Calculated properties

Task: estimate the r2SCAN+rVV10 result for V3O6(PO4) [No. 81].
Answer: density 3.57 g/cm3 and cohesive energy 5.81 eV/atom

Q: What does r2SCAN+rVV10 give for Zr2CuSb3 [No. 115]?
A: The density is 7.70 g/cm3, the formation energy ΔE_cp relative to the most competing phases is 66 meV per atom, the cohesive energy is 4.60 eV/atom and the density of states at the Fermi level is 0.46 per eV per atom.

Q: What does DFT (r2SCAN) give for LiCuSb [No. 186]?
A: The density is 5.91 g/cm3, the formation energy ΔE_cp relative to the most competing phases is 43 meV per atom, the cohesive energy is 2.98 eV/atom and the density of states at the Fermi level is 0.55 per eV per atom.

Experimentally, CoO2H (R-3m) has a density of 4.931 g/cm³ (heterogenite, calculated from X-ray cell).
Q: What does r2SCAN+U give for CoO2H [No. 166]?
A: The density is 5.03 g/cm3.

Q: What does DFT (r2SCAN) give for NaCd(SCN)3 [No. 176]?
A: The density is 1.74 g/cm3, the formation energy ΔE_cp relative to the most competing phases is 268 meV per atom and the cohesive energy is 4.46 eV/atom.

Task: estimate the DFT (r2SCAN) result for LiAgBi [No. 194].
Answer: density 8.08 g/cm3, cohesive energy 2.42 eV/atom and density of states at the Fermi level 0.284 per eV per atom

In the lab, BiSI (Pnma) shows a density of 6.87 g/cm³ (298 K, X-ray).
Task: estimate the r2SCAN+rVV10 result for demicheleite-(I) (BiSI).
Answer: density 6.60 g/cm3, formation energy ΔE_cp relative to the most competing phases -21 meV per atom and cohesive energy 2.86 eV/atom

In the lab, NbH2 (Fm-3m) shows a cohesive energy of 4.13 eV per atom.
Task: estimate the DFT (r2SCAN) result for NbH2 [P63mc].
Answer: density 6.72 g/cm3, formation energy ΔE_cp relative to the most competing phases 30 meV per atom, cohesive energy 3.94 eV/atom and density of states at the Fermi level 0.24 per eV per atom

Task: estimate the DFT (r2SCAN) result for Na3SbS4 [No. 217].
Answer: density 2.87 g/cm3, formation energy ΔE_cp relative to the most competing phases 5 meV per atom and cohesive energy 3.13 eV/atom

Task: estimate the DFT (r2SCAN) result for HgAu2O4 [No. 88].
Answer: density 11.81 g/cm3, formation energy ΔE_cp relative to the most competing phases -74 meV per atom and cohesive energy 2.96 eV/atom

Q: What does DFT (r2SCAN) give for LiSn2Sb2Te [R-3m]?
A: The density is 5.91 g/cm3, the formation energy ΔE_cp relative to the most competing phases is 60 meV per atom, the cohesive energy is 2.87 eV/atom and the density of states at the Fermi level is 0.04 per eV per atom.

As measured, FeTe2 (Pnnm) has a density of 8.094 g/cm³ (300 K) and a cohesive energy of 3.02 eV per atom (atomization enthalpy at 298 K, from formation enthalpy).
Q: What does DFT (r2SCAN) give for orthorhombic FeTe2?
A: The density is 8.13 g/cm3, the formation energy ΔE_cp relative to the most competing phases is 25 meV per atom and the cohesive energy is 3.13 eV/atom.

Q: What does vdW-DF3-opt2 give for TaSeS [No. 156]?
A: The density is 7.97 g/cm3, the formation energy ΔE_cp relative to the most competing phases is 33 meV per atom and the density of states at the Fermi level is 0.53 per eV per atom.

Q: What does DFT (r2SCAN) give for KInW2O8 [No. 164]?
A: The density is 5.05 g/cm3, the formation energy ΔE_cp relative to the most competing phases is 34 meV per atom and the cohesive energy is 5.74 eV/atom.

Task: estimate the DFT (r2SCAN) result for Li2Al3O4N [No. 36].
Answer: density 2.86 g/cm3, formation energy ΔE_cp relative to the most competing phases 23 meV per atom and cohesive energy 5.69 eV/atom

Experiment gives PaOS (P4/nmm) a density of 9.44 g/cm³ (X-ray).
Task: estimate the DFT (r2SCAN) result for PaOS [P4/nmm].
Answer: density 9.35 g/cm3, formation energy ΔE_cp relative to the most competing phases -88 meV per atom and cohesive energy 7.02 eV/atom

Q: What does DFT (r2SCAN) give for Ti3CdN [No. 221]?
A: The density is 6.19 g/cm3, the cohesive energy is 4.88 eV/atom and the density of states at the Fermi level is 0.61 per eV per atom.

Q: What does r2SCAN+rVV10 give for CaIr3B4 [No. 176]?
A: The density is 12.44 g/cm3, the formation energy ΔE_cp relative to the most competing phases is 145 meV per atom, the cohesive energy is 6.67 eV/atom and the density of states at the Fermi level is 0.26 per eV per atom.

Task: estimate the DFT (r2SCAN) result for LaLuAl2O6 [No. 11].
Answer: density 7.33 g/cm3, formation energy ΔE_cp relative to the most competing phases 51 meV per atom and cohesive energy 6.81 eV/atom

Task: estimate the r2SCAN+rVV10 result for ThSn2 [No. 63].
Answer: density 9.22 g/cm3, formation energy ΔE_cp relative to the most competing phases -47 meV per atom, cohesive energy 5.05 eV/atom and density of states at the Fermi level 0.34 per eV per atom

Q: What does DFT (r2SCAN) give for TlPb3SeS3 [No. 221]?
A: The density is 7.71 g/cm3, the formation energy ΔE_cp relative to the most competing phases is 45 meV per atom, the cohesive energy is 3.29 eV/atom and the density of states at the Fermi level is 0.25 per eV per atom.

Task: estimate the DFT (r2SCAN) result for Ac3Al2S7 [No. 173].
Answer: density 5.28 g/cm3, formation energy ΔE_cp relative to the most competing phases 80 meV per atom, cohesive energy 5.20 eV/atom and density of states at the Fermi level 0.10 per eV per atom

Q: What does DFT (r2SCAN) give for SrPd3Zn2 [No. 191]?
A: The density is 8.15 g/cm3, the formation energy ΔE_cp relative to the most competing phases is -35 meV per atom, the cohesive energy is 3.52 eV/atom and the density of states at the Fermi level is 0.27 per eV per atom.

Q: What does DFT (r2SCAN) give for ThTcBN [No. 129]?
A: The density is 10.62 g/cm3, the cohesive energy is 6.80 eV/atom and the density of states at the Fermi level is 0.453 per eV per atom.

Task: estimate the DFT (r2SCAN) result for Ta2CN2 [P-4m2].
Answer: density 12.63 g/cm3, cohesive energy 7.23 eV/atom and density of states at the Fermi level 0.304 per eV per atom

Task: estimate the r2SCAN+rVV10 result for HfZrCl2 [R3m].
Answer: density 6.40 g/cm3, formation energy ΔE_cp relative to the most competing phases -2 meV per atom, cohesive energy 5.38 eV/atom and density of states at the Fermi level 0.20 per eV per atom

Task: estimate the r2SCAN+rVV10 result for Cs2Sn2BrCl5 [No. 14].
Answer: density 3.71 g/cm3, formation energy ΔE_cp relative to the most competing phases 1 meV per atom and cohesive energy 3.31 eV/atom

Task: estimate the DFT (r2SCAN) result for Th3TlC [No. 221].
Answer: density 11.46 g/cm3, formation energy ΔE_cp relative to the most competing phases 26 meV per atom, cohesive energy 5.81 eV/atom and density of states at the Fermi level 0.87 per eV per atom

Q: What does DFT (r2SCAN) give for Li2Mo2O7 [No. 12]?
A: The density is 3.68 g/cm3, the formation energy ΔE_cp relative to the most competing phases is 28 meV per atom and the cohesive energy is 5.32 eV/atom.

Q: What does r2SCAN+D4 give for GaAlCl4 [No. 62]?
A: The density is 2.40 g/cm3 and the formation energy ΔE_cp relative to the most competing phases is 25 meV per atom.

Task: estimate the DFT (r2SCAN) result for SrPdPtH3 [No. 107].
Answer: density 9.14 g/cm3, cohesive energy 3.54 eV/atom and density of states at the Fermi level 0.177 per eV per atom

Task: estimate the r2SCAN+rVV10 result for Cd2GeSe4 [No. 121].
Answer: density 5.21 g/cm3, formation energy ΔE_cp relative to the most competing phases 10 meV per atom and cohesive energy 3.05 eV/atom